DFT-LDA gives LaYO3 (space group P-6m2) a V/N of 19.7 A^3/atom.
HSE06 hybrid DFT gives the (311) surface of Pt (space group Fm-3m) (7.1 Å film) a D(E) averaged from about 0.2 eV below to about 0.2 eV above EF of 0.960 states/eV per atom.
r2SCAN meta-GGA predicts that a neutral Cd vacancy (next to 3 S and 1 Se) in Mg3Cd3S5Se (space group Pm) (24-atom cell) (remark: doubtful: the moment doesn't fit the electron count, so bands are partly filled on this k-mesh) has a net spin magnetization integrated over the cell of 1.778 μB and a maximum atom-resolved spin moment of 0.416 μB.
r2SCAN+D3(BJ) gives Mo-site vanadium in TaWMo2Se8 (space group Imm2) (site fraction 1/4) (remark: doubtful: the cells may differ in a second way, such as a distortion that only some of them made, so their differences needn't come from the stated change) a substitution energy of 0.05 eV.
HSE06 hybrid DFT gives Pb3Sn3SSe5 (space group P3m1) a computed maximum gap around the Fermi energy of 0.403 eV and a computed HOMO-LUMO gap of 0.403 eV.
DFT (PBEsol) predicts that neutral V_Sn in Sr2Zn6Sn3 (space group P31m) (33-site supercell) has an average displacement of first-nearest-neighbor atoms away from the defect site of -0.540 angstrom and a maximum atomic displacement in the host lattice of 1.962 angstrom.
HISS gives WN2 (10-11) (space group P6422) (d_slab = 7.9 Å) (remark: doubtful: it includes the strain energy of another functional's geometry) a specific surface energy of 1.73 J/m^2.
r2SCAN+SOC gives SrScPt2Zn (100) (space group I-4m2) (d_slab = 10.4 Å) a work function of 3.47 eV.
r2SCAN meta-GGA predicts that a (010) surface slab of ordered Ga0.5Al0.5N (about 8 Å thick, with boron in place of the outermost gallium) has a computed energy band gap of 1.72 eV.
HSEsol predicts that RuRh2Ga3 (space group P-3m1) has a D(E) averaged from about 0.4 eV below to about 0.4 eV above EF of 0.166 states/eV per atom.
DFT (PBEsol) predicts that Mg4HfAg5 (101) (space group P4/mmm) (d_slab = 9.4 Å) has a D(E) averaged from about 0.2 eV below to about 0.2 eV above EF of 0.511 states/eV per atom.
rev-vdW-DF2 predicts that ordered Sn0.25Si0.25Ge0.5 (space group P3m1) has a D(E) averaged from about 0.4 eV below to about 0.4 eV above EF of 0.124 states/eV per atom.
DFT (PBEsol) predicts that Sr2In2Al (space group C2/m) has a V/N of 29.8 A^3/atom.
HISS+SOC gives CsCuSe (100) (space group Cmcm) (d_slab = 5.4 Å) a computed direct gap Eg,dir of 2.556 eV.
r2SCAN meta-GGA predicts that Sc2S2Se (100) (space group Immm) (d_slab = 3.7 Å) has a computed energy band gap of 1.71 eV.
HSE06 hybrid DFT gives SnHgS2 (space group P-3m1) (remark: doubtful: it relaxed to a cell whose proportions differ from the given one's by over 8%) a formation energy from the elements of -0.31 eV atom⁻¹.
r2SCAN+SOC predicts that Pt_Si in FeSi2 (space group P4/mmm) (12.5% Pt doping) (remark: doubtful: the average over energy may be far from the value at the Fermi level itself, and can even change the other way) has a D(E) averaged from about 0.4 eV below to about 0.4 eV above EF of 0.431 states/eV per atom.
HSE06+D3(BJ) predicts that Pt3TeSe3S2 (space group Cm) has a computed energy band gap of 0.00 eV.
r2SCAN meta-GGA gives the (110) surface of HfZr4C5 (space group I4/mmm) (7.0 Å film) a work function of 3.74 eV.
r2SCAN+D3(BJ) gives AlPSe3 (space group C2/m) a lattice constant a of 17.02 angstrom, a unit-cell edge length b of 3.460 angstrom and a c-axis lattice parameter of 10.04 angstrom.
mBEEF gives Ti_Ca (next to 3 Ca, 1 Mg and 12 Pd) in Ca3MgPd8 (space group R3m) (site fraction 1/12) (remark: doubtful: it includes the strain energy of another functional's geometry) a substitution energy of 1.37 eV.
HSE12s gives a freestanding sheet of PVS4 (space group C2/m) (number of layers: 1) (remark: doubtful) a computed energy band gap of 1.29 eV.
HSE06 hybrid DFT gives Mn_Cr in WCr4Al (space group F-43m) (site fraction 1/16) a D(E) averaged from about 0.4 eV below to about 0.4 eV above EF of 0.427 states/eV per atom.
rSCAN gives neutral Rh_Ir in Ti4IrRh (space group P4/mmm) (24-site supercell) a D(E) averaged from about 0.4 eV below to about 0.4 eV above EF of 0.546 states/eV per atom.
r2SCAN meta-GGA predicts that V3Mo5N8 (space group P-6m2) has a formation energy from the elements of -0.78 eV atom⁻¹.
DFT (PBEsol) gives Fe4IrAl5 (110) (space group P4/mmm) (d_slab = 4.1 Å) a magnetic moment per atom of 0.81 μB per atom.
r2SCAN+D3(BJ)-ATM gives ordered Mg0.5Cd0.5Se0.5Te0.5 (11-20) (space group R3m) (d_slab = 11.0 Å) (remark: doubtful: it includes the strain energy of another functional's geometry) a specific surface energy of 0.42 J/m^2.
HSE06 hybrid DFT predicts that neutral B_i in Ta2NbN3 (space group P63/mmc) (supercell size: 48 atoms, reference: pure elements) (remark: doubtful: it includes the strain energy of another functional's geometry) has an energy of formation of 3.18 eV.
DFT (PBEsol) predicts that CaNi4Ge6 (001) (space group I-42m) (d_slab = 4.4 Å) has a specific surface energy of 1.14 J/m^2.
r2SCAN meta-GGA gives S substituting for Se (next to 1 Ga and 3 Zn) in AgZn2GaSe4 (space group Pm) (1 in 16) a lattice constant a of 6.721 angstrom, a unit-cell edge length b of 3.989 angstrom, a c-axis lattice parameter of 7.095 angstrom, a ⟨dNN⟩ (dopant site, 4-fold coordination) of 2.432 angstrom and a change in cell volume per atom of -0.831 %.
r2SCAN+D3(BJ) gives ordered TiBr0.5I2.5 (space group Amm2) a maximum atom-resolved spin moment of 0.924 μB.
r2SCAN meta-GGA gives Ti3MoFe2 (space group P4/mmm) a D(E) averaged from about 0.4 eV below to about 0.4 eV above EF of 0.625 states/eV per atom.